DFT results

When BeSO4 in I-4 (-1.2% biaxial strain in the (001) plane) is calculated with PBEsol, the bulk elastic modulus is 34 GPa. We ran PET-OMAD-S (machine-learned potential) on full-Heusler HfNi2Sn and found that its bulk elastic modulus is 156 GPa.